1. gaseous InPhCl2, name: dichloro(phenyl)indium: ωB97M-V without VV10//ωB97X-D3(BJ) (remark: not checked against measurements) electronic contribution to the mean static polarizability 20.0 Å³
2. tetragonal Y:ZrO$_{2}$ (space group P42/nmc) with 6.25% Y on the cation sublattice, 1.56% compensating vacancies on the O sublattice and sequential dopant filling of adjacent cation layers perpendicular to the polar phase's c axis, Zr$_{30}$Y$_{2}$O$_{63}$ cell at its equilibrium lattice parameters: r²SCAN (remark: the same calculation in r2SCAN+rVV10 missed its lab check) total energy relative to the ferroelectric orthorhombic phase (Pca21) 3.6 meV per formula unit
3. clean Co(0001), reaction Ru(tmm)(CO)3 → C7H5O3Ru* + H* (by C-H scission; Ru(tmm)(CO)3 = tricarbonyl(trimethylenemethane)ruthenium) at a full inhibitor layer of ethanol (bound by EtOH → C2H5O* + ½ H2; 5.4 per nm²), less one molecule per cell,, 10 Pa gas pressure, 1.47 nm² cell: transition-state theory on optB88-vdW//r²SCAN+rVV10 (remark: not checked against measurements; from a constrained structure, not a true saddle; the inhibitors move aside, over an unknown barrier; the reference layer relaxed to a lower form; the top may be a constrained point on the way into the layer; with estimated vibrations) Arrhenius activation energy of the reaction from the adsorbed state at 250 °C 0.93 eV, log10 of the forward rate constant from the adsorbed state (s⁻¹) at 250 °C 2.8, log10 k$_{r}$ (reverse reaction, k$_{r}$ in s⁻¹) at 250 °C 9.5, log10 of the probability of reaction per gas-surface collision at 250 °C -9.7
4. otherwise H-covered Si(001)-2×1, with its top layer of Ge, band of the symmetric Ge-B stretch of BH2 bonded to two Ge (one mode per cell) at the reacting site after the step B2H6(g) → BH3* + BH3(g) (at the two atoms of one dimer (bare Ge and bare Ge)), simulation cell of 2.4 nm²: rev-vdW-DF2 (remark: the product may have lower forms) avg. bond length (stretching bonds) 2.194 Å
5. Gd-doped layered hexagonal GaN (16.7% of cation sites, layers held flat), on a wurtzite-phase (0001) template at +2% epitaxial strain, single quasirandom Ga$_{40}$Gd$_{8}$N$_{48}$ supercell: HSE06 on r²SCAN+rVV10 geometries (remark: not checked against measurements; 4f levels left out) valence band offset (this phase's VBM minus the wurtzite film's, aligned on the anions) 0.44 eV, energy of the lowest unoccupied state measured from the wurtzite film's, with the anions as the common reference 0.13 eV
6. amorphous 1:4:1 indium-gallium-zinc oxide, Ga atom (bonded to 5 O at 1.87 to 2.04 Å) (the lower in coupling of 2 such), melt-quench model no. 1, without defects: r²SCAN with semicore states (remark: such values missed their lab check; a learned potential made the glass) ⁷¹Ga quadrupolar coupling constant C_Q -14.5 MHz
7. amorphous 1:2:1 indium-gallium-zinc oxide, In atom (neighbours O at 2.09, 2.10, 2.13 and 2.22 Å; H at 2.23 Å; nearest metal Ga at 2.76 Å; 1.84 Å from the defect) at an O vacancy holding one H (charge 0; as H on metal; the missing O was bonded to 1 In, 2 Ga and 1 Zn; nearest metals Ga at 1.7 Å, In at 1.8 Å, Ga at 2.1 Å, Zn at 2.6 Å and Zn at 3.6 Å): r²SCAN (remark: a learned potential made the glass; this form is never the stable one in HSE06) integrated s spin density within the atom's PAW sphere 0.045 electrons, p-orbital spin population in the atom's PAW sphere 0.054 electrons, net spin of d character in the atom's projector augmented-wave sphere 0.015 electrons
8. cobalt disilicide (No. 225), Pt solute, chemical potentials bounded by the elemental phases or spontaneous vacancy formation, competing compounds not considered: r²SCAN (remark: not checked against measurements) equilibrium activation energy for diffusion by the interstitial mechanism, relative to its most stable site (Co-rich limit) 3.17 eV, equilibrium activation energy for diffusion by the interstitial mechanism, relative to its most stable site (Si-rich limit) 4.01 eV
9. bare Ir(111), surface Ir atom (bonded to 9 Ir, and to Ru of the adsorbate; 0.1 Å above the adsorbate-free surface's top heavy atom; one of 3 alike) beside the adsorbed product of the step RuCp2 → Ru(C5H5)* + C5H5*, coverage 0.98 per nm²: RPBE ΔSCF on r²SCAN+rVV10 geometries (remark: its lab check passed, but had no case like this; the product may have lower forms) Ir 4f7/2 BE (vs. E$_{F}$, one-point calibration to experiment) 60.52 eV, Ir 4f7/2 core-level shift with respect to the substrate line -0.29 eV
10. antipolar orthorhombic (Pbca) Hf$_{0.5}$Zr$_{0.5}$O$_{2}$ doped with 9.38 cat.% Ce, fully relaxed, single Zr$_{15}$Hf$_{14}$Ce$_{3}$O$_{64}$ SQS: r²SCAN+rVV10 average Bader charge per Ce atom 2.41 e, average Bader charge per Hf atom 2.73 e, average Bader charge per Zr atom 2.69 e, average Bader charge per O atom -1.34 e
11. low-density amorphous structure of InGaZnO$_{4}$ at 5.24 grams per cubic centimetre, In atom (bonded to 6 O; 3.13 Å from the defect) at interstitial H (charge -1; as a hydroxyl; nearest metals Ga at 2.5 Å, Zn at 2.5 Å, In at 2.7 Å, Zn at 3.0 Å and In at 3.1 Å): r²SCAN (remark: not checked against measurements; a learned potential made the glass; it may ionize in a larger cell; metals trap two of the electrons, and in HSE06 such forms are almost never as stable as charge +1; includes a lasting rearrangement of the glass; without the cell's charged background, about 0.2 eV higher per unit of positive charge; with the core hole its sign may differ) initial-state ΔBE(In 1s) vs. the In mean in the defect-free film -0.70 eV, ΔE$_{B}$(In 1s, initial state) with respect to the same site in the defect-free cell -0.40 eV
12. an O vacancy with added H near the interface of amorphous Al2O3 on amorphous InGaZn4O7, 0.1 Å into the amorphous Al2O3 from interface 1: HISS (remark: one site in one model; a nearby site is lower; a lower state of another sort isn't counted; a lower structure may be missing; the passivant doesn't stay bonded at the defect; includes a wider rearrangement of the stack; its depth differs with its charge; not checked against measurements) hydrogen binding energy (positive when bound, relative to the free atom) for a charge-conserving reaction at q = +2 0.62 eV
13. the reaction Al(CH3)Cl2* → Al(CH3)Cl* + Cl* on Al/Co-terminated CoAl(110): rev-vdW-DF2 (remark: the saddle is mainly another motion than the bond's breaking) Al–Cl distance in the transition state, breaking bond 2.34 Å, ν$_{imag}$ of the transition state (magnitude, slab frozen) 11 cm-1, Bader charge on the adsorbate in the transition state (net) -0.10 e, E$_{ZPE}$(TS) − E$_{ZPE}$(IS) -0.01 eV
14. reaction Ru(CH2CHCH2)2(cod)* + O* → Ru(CH2CHCH2)(cod)* + CH2CHCH2O* on Ru(0001), cod: 1,5-cyclooctadiene: optB88-vdW//rev-vdW-DF2 (remark: the same calculation in rev-vdW-DF2 missed its lab check; only an estimate, as no saddle converged) activation energy E$_{a}$ (reference: reactants adsorbed separately) 1.45 eV
15. amorphous SiO2 with 4.1 F per nm², ligand transfer F* + SiCl4 → Cl* + SiFCl3, which hands Cl to a top Si atom (originally bonded to 3 O and 1 F), 1.45 nm² cell: transition-state theory on RPBE//r²SCAN+rVV10 (remark: r2SCAN+rVV10 missed its lab check on barriers; one patch of a glass that a learned potential made) log10 of the pseudo-first-order rate constant in s⁻¹ per free site, from the gas at 1 Torr and 150 °C -28.6, log10 of the pseudo-first-order rate constant in s⁻¹ per free site, from the gas at 1 Torr and 250 °C -23.0, log10 of the pseudo-first-order rate constant in s⁻¹ per free site, from the gas at 1 Torr and 350 °C -19.1
16. gaseous GaCl3(OH2): PBE0-D3(BJ) shortest Ga-Cl bond length (center to ligand) 2.120 Å, longest Ga-Cl bond length, centre to ligand 2.142 Å, Ga-O bond distance, center to ligand 2.079 Å, q$_{IAO}$ of the central Ga 0.82 e, net atomic charge of the central gallium atom by Bader partitioning 1.70 e
17. tetragonal pentamolybdenum trisilicide, r2SCAN lattice parameters and atomic positions: HSE06 + Boltzmann transport with a constant relaxation time (remark: the same calculation in r2SCAN missed its lab check on Hall coefficients for a constant mean free path) ordinary Hall effect (OHE) coefficient in a weak a-axis magnetic field at 295 K (negative for electrons) -1.11 ×10⁻¹⁰ m³/C, normal Hall coefficient at 295 K in a weak magnetic field parallel to c (negative for n-type conduction) 3.79 ×10⁻¹⁰ m³/C, ordinary Hall coefficient R$_{0}$ in the weak-field limit at 295 K, averaged over directions (negative for electron-like carriers) 0.525 ×10⁻¹⁰ m³/C
18. clean W(110), HfCl4 adsorbed on a full inhibitor layer of diethyl disulfide (bound by Et2S2 → 2 C2H5S*; 2.7 per nm²), 10 Pa gas pressure, 1.48 nm² cell: transition-state theory on r²SCAN+rVV10 (remark: not checked against measurements; with estimated vibrations) log10(θ) at adsorption-desorption equilibrium for the intact molecule, 250 °C, reactions ignored -9.1
19. B2 Mo2 Os1 (No. 58), relaxed using the r2SCAN functional, c the shortest axis and b the longest: PBEsol product of bulk resistivity and electron mean free path for current along a, with constant mean free path 18.1 ×10⁻¹⁶ Ω m², b-axis ρ₀λ figure of merit in the constant-mean-free-path approximation 12.6 ×10⁻¹⁶ Ω m², resistivity–mean free path product for transport along c, constant-λ approximation 9.64 ×10⁻¹⁶ Ω m², resistivity scaling figure of merit ρλ (constant-λ approximation, from orientation-averaged σ) 12.6 ×10⁻¹⁶ Ω m²
20. aluminium (No. 225), substitutional Hf (Al site) at the 1/2⟨110⟩ dislocation of edge character, 1/2⟨110⟩(111) slip system, dislocation line along ⟨112⟩, one defect every 9.8 Å along the dislocation: PBEsol Hf nearest-neighbour distance at the dislocation core 2.84 Å, Löwdin Q(Hf), core site 0.07 e, lowest-energy site to core center distance 3.6 Å, percentage excess in Voronoi volume at its preferred site in the pristine core 5.2 %
21. Si$_{3}$N$_{4}$ on the polar planes of GaN, N atom (bonded to 2 Si at 1.69 Å with an angle of 131°; 4.8 Å from the defect's centre; 1.6 Å into the amorphous Si3N4 from the interface at the N face (000-1) of GaN) at an N vacancy (charge -1; 5.5 Å into the amorphous Si3N4 from the interface at the Ga face (0001) of GaN) in a stack: HSE06 ΔSCF (remark: atoms' shifts narrowly missed their lab check; one small model of the interface; includes a wider rearrangement of the stack; atoms move off their sites; a bond of the stack has broken) N 1s core-level shift relative to the same atom in the defect-free structure -0.15 eV
22. the aqueous cleavage of the Si-N bond of Si(NH2)2F-NH2 (a cluster model of silicon nitride) by HF with H3O⁺, 3 further explicit waters, etchant at 1 mol/L, its parts already together, associative path: ωB97M-V/SMD//B3LYP-D4 (remark: this method missed its lab check) IM4 adduct electronic energy relative to the sum of the isolated reactant energies -203.5 kJ/mol, E(TS3) − E(separated reactants) for the step with 3 H transfers -178.9 kJ/mol, E$_{el}$(INT5, adduct) − E$_{el}$(separated reactants) -275.0 kJ/mol, E$_{el}$(TS4, Si–N cleavage) − E$_{el}$(separated reactants) -210.7 kJ/mol, E$_{el}$(product complex) − E$_{el}$(separated reactants) -289.4 kJ/mol
23. the bcc Mo(110) / 3.6 B atoms per nm² / bcc Mo(110) junction, listed from the bottom up, close-packed rows parallel: PBEsol + Landauer transport (remark: the same calculation in r2SCAN missed its lab check on sharp joins of pure metals; an idealized interface) specific resistance 0.269 fΩ m², mean electron reflectance 24.3 %, G/A (Landauer) 0.9034 ×10¹⁵ S/m²
24. gas-phase reaction GaMe2(CF3) → GaMe2 + CF3: a collision-limit estimate on ωB97M-V//PBE0-D3(BJ) (remark: not checked against measurements) log10 of the upper-bound first-order rate constant (s⁻¹) in the high-pressure limit at 200 °C -18.0, log10 of the upper-bound first-order rate constant (s⁻¹) in the high-pressure limit at 300 °C -11.7, log10 of the upper-bound first-order rate constant (s⁻¹) in the high-pressure limit at 400 °C -7.3